DFT results

| compound | system | method | remark | result |
|---|---|---|---|---|
| amorphous SiO2 surface bearing 4.1 OH groups per nm² | H2O adsorbed on a full inhibitor layer of trimethoxy(propyl)silane (bound by Si(nPr)(OMe)3 + H* → SiC5H13O2* + CH4O; 2.8 per nm²), surface cell area 1.45 nm², p = 10 Pa | transition-state theory on optB88-vdW//r²SCAN+rVV10 | r2SCAN+rVV10 missed its lab check on layers' densities and losses; one patch of a glass that a learned potential made; the slab has a lower form | common logarithm of the fraction of sites occupied by the intact molecule at equilibrium at 250 °C, disregarding reactions -8.0 |
| hydroxylated m-ZrO2(-111) with 4.5 bridging OH/nm² | HfCl4 adsorbed on a full inhibitor layer of aniline (bound by aniline + OH* → C6H6N* + H2O; 2.3 per nm²), surface cell area 1.33 nm², p = 10 Pa | transition-state theory on optB88-vdW//r²SCAN+rVV10 | not checked against measurements; with estimated vibrations | common logarithm of the fraction of sites occupied by the intact molecule at equilibrium at 250 °C, disregarding reactions -0.4 |
| clean Mo(110) surface | H2O adsorbed on a full inhibitor layer of trimethoxy(propyl)silane (bound by Si(nPr)(OMe)3 → SiC5H13O2* + CH2O* + ½ H2; 2.0 per nm²), surface cell area 1.54 nm², p = 10 Pa | transition-state theory on optB88-vdW//r²SCAN+rVV10 | r2SCAN+rVV10 missed its lab check on layers' densities and losses | common logarithm of the fraction of sites occupied by the intact molecule at equilibrium at 250 °C, disregarding reactions -8.0 |
| clean Ru(0001) surface | RuO4 adsorbed on a full inhibitor layer of 3-hexyne (bound by hexyne → C6H9* + ½ H2; 3.2 per nm²), surface cell area 1.57 nm², p = 10 Pa | transition-state theory on optB88-vdW//r²SCAN+rVV10 | not checked against measurements; the adsorbed precursor is ionized, so this holds only at about one per cell; with estimated vibrations | common logarithm of the fraction of sites occupied by the intact molecule at equilibrium at 250 °C, disregarding reactions -1.8 |
| clean W(110) surface | Mo(CO)6 adsorbed on a full inhibitor layer of 2,2,6,6-tetramethyl-3,5-heptanedione (enol) (bound by Hthd → C11H19O2* + ½ H2; 1.3 per nm²), surface cell area 1.48 nm², p = 10 Pa | transition-state theory on rev-vdW-DF2//r²SCAN+rVV10 | not checked against measurements; it binds more strongly between the inhibitors; its electronic state is in doubt; with estimated vibrations | common logarithm of the fraction of sites occupied by the intact molecule at equilibrium at 250 °C, disregarding reactions -9.3 |
| TiN(111) surface with a full O monolayer at bulk-continuation N sites, one in three O present as O-H | HfCl4 adsorbed on a full inhibitor layer of trimethoxy(propyl)silane (bound by Si(nPr)(OMe)3 + H* → SiC5H13O2* + CH4O; 1.8 per nm²), less one molecule per cell,, surface cell area 1.62 nm², p = 10 Pa | transition-state theory on rev-vdW-DF2//r²SCAN+rVV10 | not checked against measurements; with estimated vibrations | common logarithm of the fraction of sites occupied by the intact molecule at equilibrium at 250 °C, disregarding reactions -1.3 |
| Cu2O(100) with 5.6 bridging OH per nm² (a model of copper's native oxide) | tricarbonyl(trimethylenemethane)ruthenium adsorbed on a full inhibitor layer of butanethiol (bound by BuSH + OH* → C4H9S* + H2O; 5.6 per nm²), 1.43 nm² cell, gas at 10 Pa | transition-state theory on r²SCAN+rVV10 | not checked against measurements; with estimated vibrations | common logarithm of the fraction of sites occupied by the intact molecule at equilibrium at 250 °C, disregarding reactions -10.8 |
| clean Co(0001) surface | tricarbonyl(trimethylenemethane)ruthenium adsorbed on a full inhibitor layer of acetylacetone (enol) (bound by Hacac → C5H7O2* + ½ H2; 2.7 per nm²), less one molecule per cell,, surface cell area 1.47 nm², p = 10 Pa | transition-state theory on optB88-vdW//r²SCAN+rVV10 | not checked against measurements; the inhibitors move aside, over an unknown barrier; with estimated vibrations | common logarithm of the fraction of sites occupied by the intact molecule at equilibrium at 250 °C, disregarding reactions 0.0 |
| amorphous Al2O3 with 7.2 OH per nm² | tricarbonyl(trimethylenemethane)ruthenium adsorbed on a full inhibitor layer of aniline (bound by aniline + OH* → C6H6N* + H2O; 4.5 per nm²), 1.11 nm² cell, gas at 10 Pa | transition-state theory on optB88-vdW//r²SCAN+rVV10 | not checked against measurements; one patch of a glass that a learned potential made; the slab has a lower form; with estimated vibrations | common logarithm of the fraction of sites occupied by the intact molecule at equilibrium at 250 °C, disregarding reactions -8.5 |
| model native oxide of W: a-WO3, 4.1 OH nm⁻² | MoO2Cl2 adsorbed on a full inhibitor layer of acetic acid (bound by AcOH + OH* → C2H3O2* + H2O; 3.4 per nm²), less one molecule per cell,, surface cell area 1.46 nm², p = 10 Pa | transition-state theory on HSE06-D3(BJ)//r²SCAN+rVV10 | not checked against measurements; one patch of a glass that a learned potential made; with estimated vibrations | common logarithm of the fraction of sites occupied by the intact molecule at equilibrium at 400 °C, disregarding reactions -6.0 |
| NH2/NH-terminated amorphous Si3N4 (4.3 NH2/nm², 4.3 NH/nm²) | bis(tert-butylimido)bis(dimethylamido)molybdenum adsorbed on a full inhibitor layer of acetylacetone (enol) (bound by Hacac + NH2* → C5H7O2* + NH3; 3.4 per nm²), surface cell area 1.16 nm², p = 10 Pa | transition-state theory on optB88-vdW//r²SCAN+rVV10 | not checked against measurements; crowded by its periodic images; one patch of a glass that a learned potential made; the slab has a lower form; with estimated vibrations | common logarithm of the fraction of sites occupied by the intact molecule at equilibrium at 250 °C, disregarding reactions -5.3 |
| bare Cu(111) | tricarbonyl(trimethylenemethane)ruthenium adsorbed on a full inhibitor layer of benzotriazole (bound by benzotriazole → C6H4N3* + ½ H2; 4.7 per nm²), 1.48 nm² cell, gas at 10 Pa | transition-state theory on rev-vdW-DF2//r²SCAN+rVV10 | not checked against measurements; with estimated vibrations | common logarithm of the fraction of sites occupied by the intact molecule at equilibrium at 250 °C, disregarding reactions -11.0 |
| amorphous HfO2 surface bearing 6.7 OH groups per nm² | dimethylbis(methylcyclopentadienyl)hafnium adsorbed on a full inhibitor layer of bis(dimethylamino)dimethylsilane (bound by SiMe2(NMe2)2 + H* → SiC4H12N* + C2H7N; 1.7 per nm²), less one molecule per cell,, surface cell area 1.19 nm², p = 10 Pa | transition-state theory on HSE06-D3(BJ)//r²SCAN+rVV10 | not checked against measurements; one patch of a glass that a learned potential made; with estimated vibrations | common logarithm of the fraction of sites occupied by the intact molecule at equilibrium at 250 °C, disregarding reactions -0.2 |
| GaN(0001) with a mixed 3:1 OH:H2O termination, one group on every top Ga atom | aniline adsorbed, surface cell area 1.05 nm², p = 10 Pa | transition-state theory on HSE06-D3(BJ)//r²SCAN+rVV10 | not checked against measurements; the polar slab has an unscreened field; the slab has a lower form | common logarithm of the fraction of sites occupied by the intact molecule at equilibrium at 250 °C, disregarding reactions -6.7 |
| clean Pt(111) surface | HfCl4 adsorbed on a full inhibitor layer of aniline (bound by aniline → aniline*; 1.8 per nm²), surface cell area 1.67 nm², p = 10 Pa | transition-state theory on optB88-vdW//r²SCAN+rVV10 | not checked against measurements; it binds more strongly between the inhibitors; rates may be too high at low temperature; with estimated vibrations | common logarithm of the fraction of sites occupied by the intact molecule at equilibrium at 250 °C, disregarding reactions -0.7 |